{"compound": "Ba2Sc2O5", "space_group": "No. 55", "system": "(100)-oriented surface, terminated by O over BaSc and O", "method": "DFT-r2SCAN", "vertical relaxation of surface oxygen (negative towards the centre of the slab) [Å]": 0.04}